DFT results

Compound, System, Functional, Remark, Result
MoO2I2* → MoO2I* + I* on Mo(110) precovered with 14.3 Zn/nm², supercell area of 1.12 nm², harmonic transition-state theory on rev-vdW-DF2, "this method missed its lab check on clean surfaces' barriers; may be too fast, as any rise to the separated fragments isn't counted", "log10 γ at 300 °C, γ = reaction probability per gas-surface collision 0.0"
O3* → O2* + O* on Rh(111) precovered with 4.0 Cl/nm², supercell area of 1.01 nm², harmonic transition-state theory on RPBE//rev-vdW-DF2, "a stray imaginary mode, so a lower structure may lie near; any barrier to entering the layer is left out; no saddle was found on the path", "log10(sr) at 300 °C, with sr the reactive sticking coefficient without blocking by the layer 0.0"
reaction N2H4* → 2 NH2* on Ru(10-15) precovered with 1.2 dmpd per nm², "1.69 nm² cell, dmpd: 2,4-dimethylpentadienyl", harmonic transition-state theory on RPBE//rev-vdW-DF2, any barrier to entering the layer is left out, "log10(sr) at 300 °C, with sr the reactive sticking coefficient without blocking by the layer -0.2"
reaction Ni(EtCp)2* → Ni(cyclo[C(CHCH3)CHCHCHCH])(EtCp)* + H* on Ni/Si-terminated NiSi(111) precovered with 3.9 I per nm², supercell area of 1.54 nm², harmonic transition-state theory on optB88-vdW//rev-vdW-DF2, "the same calculation in rev-vdW-DF2 missed its lab check on clean surfaces' barriers; the layer rearranges into a higher form than its reference, and a lower one may exist; any barrier to entering the layer is left out; may be too fast, as any rise to the separated fragments isn't counted", "log10(sr) at 300 °C, with sr the reactive sticking coefficient without blocking by the layer 0.0"